First-principles data

r2SCAN + spin-orbit coupling predicts that n-type conduction in InMo3Te3 (indium molybdenum telluride) [#176] (remark: The undoped crystal's own electrons and holes change the coefficient by 10 μV/K or more up to 10²⁰ per cm³ at 300 K, up to 10²¹ at 600 K and up to 10²¹ at 900 K, and the second set's often at heavier doping and lower temperature too. Those values, of which some even have their sign reversed, hang on the overlap, and on giving electrons and holes the same relaxation time. r2SCAN can close a real gap) has a S (900 K, doping 1e+18 cm⁻³) of -6 uV/K, a S (900 K, doping 1e+19 cm⁻³) of -6 uV/K, a S (900 K, doping 1e+20 cm⁻³) of -7 uV/K and a S (900 K, doping 1e+21 cm⁻³) of -21 uV/K.
r2SCAN + spin-orbit coupling predicts that positive charge carriers (holes) in MgCdSe2 (magnesium cadmium selenide) [#26] has a S (900 K, doping 1e+18 cm⁻³) of 716 uV/K, a S (900 K, doping 1e+19 cm⁻³) of 518 uV/K, a S (900 K, doping 1e+20 cm⁻³) of 322 uV/K and a S (900 K, doping 1e+21 cm⁻³) of 148 uV/K.
r2SCAN + spin-orbit coupling predicts that positive charge carriers (holes) in lanthanum diselenide (LaSe2) [#14] (remark: The undoped crystal's own electrons and holes change the coefficient by 10 μV/K or more up to 10¹⁸ per cm³ at 600 K and up to 10¹⁹ at 900 K, and the second set's often at heavier doping and lower temperature too. Those values hang on the gap, and on giving electrons and holes the same relaxation time. r2SCAN usually makes a gap too narrow. HSE06 gives these bands a gap of 0.66 eV) has a S (900 K, doping 1e+18 cm⁻³) of 202 uV/K, a S (900 K, doping 1e+19 cm⁻³) of 359 uV/K, a S (900 K, doping 1e+20 cm⁻³) of 259 uV/K and a S (900 K, doping 1e+21 cm⁻³) of 71 uV/K.
r2SCAN + spin-orbit coupling predicts that positive charge carriers (holes) in AgIn(SeO4)2 [#12] (remark: The undoped crystal's own electrons and holes change the coefficient by 10 μV/K or more up to 10¹⁸ per cm³ at 900 K, and the second set's often at heavier doping and lower temperature too. Those values hang on the gap, and on giving electrons and holes the same relaxation time. r2SCAN usually makes a gap too narrow. HSE06 gives these bands a gap of 2.76 eV; The holes are so heavy that they may hop rather than move in bands, which the calculation assumes) has a S (900 K, doping 1e+18 cm⁻³) of 745 uV/K, a S (900 K, doping 1e+19 cm⁻³) of 616 uV/K, a S (900 K, doping 1e+20 cm⁻³) of 418 uV/K and a S (900 K, doping 1e+21 cm⁻³) of 216 uV/K.
HSE06 + spin-orbit coupling predicts that n-type conduction in uranyl metaborate (UB2O6) [#15] (remark: The electrons are so heavy that they may hop rather than move in bands, which the calculation assumes) has a S (900 K, doping 1e+18 cm⁻³) of -947 uV/K, a S (900 K, doping 1e+19 cm⁻³) of -748 uV/K, a S (900 K, doping 1e+20 cm⁻³) of -550 uV/K and a S (900 K, doping 1e+21 cm⁻³) of -350 uV/K.
HSE06 + spin-orbit coupling gives positive charge carriers (holes) in silver aluminum oxide (AgAlO2) [#33] a S (900 K, doping 1e+18 cm⁻³) of 848 uV/K, a S (900 K, doping 1e+19 cm⁻³) of 649 uV/K, a S (900 K, doping 1e+20 cm⁻³) of 451 uV/K and a S (900 K, doping 1e+21 cm⁻³) of 257 uV/K.
HSE06 + spin-orbit coupling predicts that n-type conduction in HgBeS2 (mercury beryllium sulfide) [#33] has a S (900 K, doping 1e+18 cm⁻³) of -471 uV/K, a S (900 K, doping 1e+19 cm⁻³) of -277 uV/K and a S (900 K, doping 1e+20 cm⁻³) of -114 uV/K.
HSE06 + spin-orbit coupling gives positive charge carriers (holes) in InGa2N3 (indium gallium nitride) [#9] a S (900 K, doping 1e+18 cm⁻³) of 766 uV/K, a S (900 K, doping 1e+19 cm⁻³) of 567 uV/K, a S (900 K, doping 1e+20 cm⁻³) of 370 uV/K and a S (900 K, doping 1e+21 cm⁻³) of 182 uV/K.
HSE06 + spin-orbit coupling predicts that holes in Ba3(BO3)As [P63/mmc] has a S (900 K, doping 1e+18 cm⁻³) of 712 uV/K, a S (900 K, doping 1e+19 cm⁻³) of 514 uV/K, a S (900 K, doping 1e+20 cm⁻³) of 314 uV/K and a S (900 K, doping 1e+21 cm⁻³) of 110 uV/K.
HSE06 + spin-orbit coupling predicts that n-type conduction in alpha-hafnium tungstate has a S (900 K, doping 1e+18 cm⁻³) of -778 uV/K, a S (900 K, doping 1e+19 cm⁻³) of -579 uV/K, a S (900 K, doping 1e+20 cm⁻³) of -380 uV/K and a S (900 K, doping 1e+21 cm⁻³) of -176 uV/K.
r2SCAN + spin-orbit coupling predicts that n-type conduction in yttrium oxyorthogermanate (Y2GeO5) [#14] has a S (900 K, doping 1e+18 cm⁻³) of -549 uV/K, a S (900 K, doping 1e+19 cm⁻³) of -353 uV/K and a S (900 K, doping 1e+20 cm⁻³) of -169 uV/K.
r2SCAN + spin-orbit coupling gives electrons in Ca2AlNbO6 [P21/c] a S (900 K, doping 1e+18 cm⁻³) of -818 uV/K, a S (900 K, doping 1e+19 cm⁻³) of -620 uV/K, a S (900 K, doping 1e+20 cm⁻³) of -422 uV/K and a S (900 K, doping 1e+21 cm⁻³) of -230 uV/K.
r2SCAN + spin-orbit coupling predicts that n-type conduction in BiTa7O19 (bismuth tantalum oxide) [#188] (remark: The electrons are so heavy that they may hop rather than move in bands, which the calculation assumes) has a S (900 K, doping 1e+18 cm⁻³) of -759 uV/K, a S (900 K, doping 1e+19 cm⁻³) of -561 uV/K, a S (900 K, doping 1e+20 cm⁻³) of -364 uV/K and a S (900 K, doping 1e+21 cm⁻³) of -177 uV/K.
r2SCAN + spin-orbit coupling predicts that n-type conduction in Ruddlesden-Popper Ba4Zr3S10 [#139] (remark: The undoped crystal's own electrons and holes change the coefficient by 10 μV/K or more up to 10¹⁸ per cm³ at 900 K, and the second set's often at heavier doping and lower temperature too. Those values hang on the gap, and on giving electrons and holes the same relaxation time. r2SCAN usually makes a gap too narrow. HSE06 gives these bands a gap of 1.18 eV) has a S (900 K, doping 1e+18 cm⁻³) of -368 uV/K, a S (900 K, doping 1e+19 cm⁻³) of -343 uV/K and a S (900 K, doping 1e+20 cm⁻³) of -163 uV/K.
r2SCAN + spin-orbit coupling gives positive charge carriers (holes) in bismuth diselenide (BiSe2) [#12] (remark: The undoped crystal's own electrons and holes change the coefficient by 10 μV/K or more up to 10¹⁸ per cm³ at 600 K and up to 10¹⁹ at 900 K, and the second set's often at heavier doping and lower temperature too. Those values hang on the gap, and on giving electrons and holes the same relaxation time. r2SCAN usually makes a gap too narrow. HSE06 gives these bands a gap of 0.70 eV) a S (900 K, doping 1e+18 cm⁻³) of 86 uV/K, a S (900 K, doping 1e+19 cm⁻³) of 352 uV/K, a S (900 K, doping 1e+20 cm⁻³) of 261 uV/K and a S (900 K, doping 1e+21 cm⁻³) of 114 uV/K.
r2SCAN+U + spin-orbit coupling predicts that positive charge carriers (holes) in TiGeO3 [#87] has a S (900 K, doping 1e+18 cm⁻³) of 744 uV/K, a S (900 K, doping 1e+19 cm⁻³) of 546 uV/K, a S (900 K, doping 1e+20 cm⁻³) of 353 uV/K and a S (900 K, doping 1e+21 cm⁻³) of 185 uV/K.
r2SCAN + spin-orbit coupling gives positive charge carriers (holes) in YBO2Se [#36] a S (900 K, doping 1e+18 cm⁻³) of 630 uV/K, a S (900 K, doping 1e+19 cm⁻³) of 432 uV/K, a S (900 K, doping 1e+20 cm⁻³) of 235 uV/K and a S (900 K, doping 1e+21 cm⁻³) of 73 uV/K.
HSE06 + spin-orbit coupling predicts that positive charge carriers (holes) in BaThBr6 (barium thorium bromide) [#51] has a S (900 K, doping 1e+18 cm⁻³) of 748 uV/K, a S (900 K, doping 1e+19 cm⁻³) of 549 uV/K, a S (900 K, doping 1e+20 cm⁻³) of 352 uV/K and a S (900 K, doping 1e+21 cm⁻³) of 166 uV/K.
r2SCAN + spin-orbit coupling gives positive charge carriers (holes) in InGaN2 (indium gallium nitride) [#122] (remark: The undoped crystal's own electrons and holes change the coefficient by 10 μV/K or more up to 10¹⁹ per cm³ at 900 K, and the second set's often at heavier doping and lower temperature too. Those values hang on the gap, and on giving electrons and holes the same relaxation time. r2SCAN usually makes a gap too narrow. HSE06 gives these bands a gap of 1.50 eV) a S (900 K, doping 1e+18 cm⁻³) of 227 uV/K, a S (900 K, doping 1e+19 cm⁻³) of 562 uV/K, a S (900 K, doping 1e+20 cm⁻³) of 376 uV/K and a S (900 K, doping 1e+21 cm⁻³) of 189 uV/K.
HSE06 + spin-orbit coupling predicts that positive charge carriers (holes) in KSb2 (potassium antimonide) [#12] has a S (900 K, doping 1e+18 cm⁻³) of -94 uV/K, a S (900 K, doping 1e+19 cm⁻³) of 391 uV/K, a S (900 K, doping 1e+20 cm⁻³) of 298 uV/K and a S (900 K, doping 1e+21 cm⁻³) of 102 uV/K.
r2SCAN + spin-orbit coupling predicts that n-type conduction in In(TeO3)F [#14] has a S (900 K, doping 1e+18 cm⁻³) of -726 uV/K, a S (900 K, doping 1e+19 cm⁻³) of -528 uV/K, a S (900 K, doping 1e+20 cm⁻³) of -331 uV/K and a S (900 K, doping 1e+21 cm⁻³) of -141 uV/K.
r2SCAN + spin-orbit coupling gives n-type conduction in Tl2SiS3 [#2] a S (900 K, doping 1e+18 cm⁻³) of -710 uV/K, a S (900 K, doping 1e+19 cm⁻³) of -512 uV/K, a S (900 K, doping 1e+20 cm⁻³) of -314 uV/K and a S (900 K, doping 1e+21 cm⁻³) of -124 uV/K.
r2SCAN + spin-orbit coupling gives positive charge carriers (holes) in Na2Al(OH)4Cl [#129] a S (900 K, doping 1e+18 cm⁻³) of 793 uV/K, a S (900 K, doping 1e+19 cm⁻³) of 594 uV/K, a S (900 K, doping 1e+20 cm⁻³) of 396 uV/K and a S (900 K, doping 1e+21 cm⁻³) of 196 uV/K.
r2SCAN + spin-orbit coupling gives electrons in ScPSe2S2 [P-1] a S (900 K, doping 1e+18 cm⁻³) of -672 uV/K, a S (900 K, doping 1e+19 cm⁻³) of -474 uV/K, a S (900 K, doping 1e+20 cm⁻³) of -278 uV/K and a S (900 K, doping 1e+21 cm⁻³) of -96 uV/K.